DFT results

r²SCAN ΔSCF on r²SCAN+rVV10 geometries gives a surface Hf atom (bonded to 6 O, and to O of the adsorbate; 1.8 Å below the adsorbate-free surface's top heavy atom; one of 2 alike) beside reacted hexafluoroacetylacetone (enol) (split into C5HF6O2 (on Hf) and H (on O)) on hydroxylated monoclinic HfO2 (-111) facet with 2.3 terminal OH and 2.3 μ-OH groups per nm² (coverage 0.76 per nm²) (remark: its lab check passed, but had no case like this; other products may be lower; less sure for a transition metal in a compound) a hafnium 4f7/2 core-electron binding energy shift (ΔCEBE) from the same level in the substrate of 0.15 eV, a Hf 4f7/2 XPS shift due to initial-state effects, measured from the substrate's own peak of 0.09 eV and a Hf 4f7/2 XPS shift due to final-state effects, measured from the substrate's own peak of 0.06 eV.